DFT results

Crystal & Space group & System & Theory & Result \\
\hline
Y$_8$AuGe$_5$ & I-4 & Ge-site Ga (site 1 of 2), 1/10 substitution & r²SCAN & density of states within about 0.4 eV of the Fermi level 0.545 states/eV per atom \\
Hf$_2$ZrPdNiCuAl$_3$ & Pm & - & rVV10 & density of states within about 0.4 eV of the Fermi level 0.605 states/eV per atom \\
TaNb$_2$MoAs$_8$ & Pm & - & r²SCAN & density of states within about 0.4 eV of the Fermi level 0.312 states/eV per atom; energy of mixing from TaNbAs4 and NbMoAs4 in the P2/m structure 7.233 meV/atom \\
Sc$_4$BiSe$_3$ & Pmmm & neutral Se vacancy (site 1 of 2), calculated in a cell of 32 atoms & optPBE-vdW & density of states within about 0.4 eV of the Fermi level 0.652 states/eV per atom \\
TiV13Co2 & Cm & far pair & HSE06 & density of states within about 0.4 eV of the Fermi level 0.848 states/eV per atom \\
LaZn$_4$ & Cmcm & - & optB88-vdW & density of states within about 0.4 eV of the Fermi level 0.627 states/eV per atom \\
Y3AsTe2 & P-3m1 & - & r²SCAN & density of states within about 0.4 eV of the Fermi level 0.476 states/eV per atom \\
Heusler Co$_2$MnGa & Fm-3m & Mn-site Cu, 1/8 substitution & r²SCAN & density of states within about 0.4 eV of the Fermi level 0.687 states/eV per atom; spin polarisation near the Fermi level 2.91 %; net spin moment of the cell 34.31 μB; largest spin moment on one atom 2.923 μB \\
YZrZn & Cmcm & neutral Ar interstitial, calculated in a cell of 36 atoms & HSE06 & density of states within about 0.4 eV of the Fermi level 0.550 states/eV per atom \\
CaLa$_2$Si$_2$ & P4/mbm & - & LDA & density of states within about 0.4 eV of the Fermi level 0.581 states/eV per atom \\
MgScAu2 & Fm-3m & neutral Mg-on-Au antisite, 64-atom cell & WC & density of states within about 0.4 eV of the Fermi level 0.535 states/eV per atom \\
TiFe$_3$C & Pm-3m & - & LDA & density of states within about 0.4 eV of the Fermi level 0.697 states/eV per atom \\
Au$_5$Ag$_6$Ga & C2/m & - & HSE06 & density of states within about 0.4 eV of the Fermi level 0.244 states/eV per atom \\
Ti$_3$Ir$_2$In$_3$ & P-62m & Ti-site Nb, 1/9 substitution & r2SCAN+SOC & density of states within about 0.4 eV of the Fermi level 0.476 states/eV per atom \\
1T-ZrTe2 & P-3m1 & Ta substituting for Zr, 1 in 9 & r2SCAN+D3(BJ) & density of states within about 0.4 eV of the Fermi level 0.326 states/eV per atom \\
HfNbPtS6 & P3m1 & - & LDA & density of states within about 0.4 eV of the Fermi level 0.259 states/eV per atom \\
alpha-Ti$_3$AlC$_2$ & - & Ti-site Pb (6-fold site), 1/24 substitution & PBEsol & density of states within about 0.4 eV of the Fermi level 0.309 states/eV per atom \\
Sr$_2$Pt$_4$CuAl$_3$ & P-4m2 & neutral Al antisite on the Pt site (site 2 of 3), calculated in a cell of 30 atoms & r²SCAN & density of states within about 0.4 eV of the Fermi level 0.397 states/eV per atom \\
Zr$_5$Ge$_3$O & P6$_3$/mcm & neutral Zr vacancy (17-fold site), calculated in a cell of 36 atoms & rMS-RPBEl & density of states within about 0.4 eV of the Fermi level 0.422 states/eV per atom \\
Pd$_5$In$_6$ & C2/m & neutral Pd vacancy (site 2 of 3), calculated in a cell of 33 atoms & PBEsol & density of states within about 0.4 eV of the Fermi level 0.352 states/eV per atom \\
Mo$_2$AsS$_2$ & P-1 & neutral S antisite on the As site, calculated in a cell of 30 atoms & PBEsol & density of states within about 0.4 eV of the Fermi level 0.364 states/eV per atom \\
A15 Nb$_3$Al & Pm-3n & Al-site W, 1/8 substitution & r²SCAN & density of states within about 0.4 eV of the Fermi level 1.079 states/eV per atom \\
Zr$_6$RhAs$_2$ & P31m & neutral As antisite on the Zr site (14-fold site), calculated in a cell of 27 atoms & PBEsol & density of states within about 0.4 eV of the Fermi level 0.712 states/eV per atom \\
Sc$_2$Si$_3$ & Fdd2 & Sc-site Lu, 1/12 substitution & r²SCAN & density of states within about 0.4 eV of the Fermi level 0.356 states/eV per atom \\
Rb$_2$AgBr$_3$Cl & Amm2 & neutral Ag vacancy, calculated in a cell of 28 atoms & MS-PBEl & density of states within about 0.4 eV of the Fermi level 0.439 states/eV per atom \\
Zr3NbSi4C8 & Pm & B substituting for C (site 1 of 8), 1 in 16 & HISS & density of states within about 0.4 eV of the Fermi level 0.123 states/eV per atom \\
Sc2GeTe & R-3m & - & HSE06 & density of states within about 0.4 eV of the Fermi level 0.117 states/eV per atom \\
Zr3Ta2AlC2 & P3m1 & Ga substituting for Al, 1 in 4 & r²SCAN & density of states within about 0.4 eV of the Fermi level 0.593 states/eV per atom \\
Ti$_3$Ni$_4$ & R-3 & Ti-site Ta, 1/12 substitution & HSE06 & density of states within about 0.4 eV of the Fermi level 0.479 states/eV per atom \\
Hf$_2$TiVTa$_4$Ge$_4$ & Amm2 & - & LDA & density of states within about 0.4 eV of the Fermi level 0.574 states/eV per atom \\
HfN & P63/mmc & - & r²SCAN & density of states within about 0.4 eV of the Fermi level 0.225 states/eV per atom \\
Au2InBi & P-6m2 & - & r2SCAN+SOC & density of states within about 0.4 eV of the Fermi level 0.368 states/eV per atom \\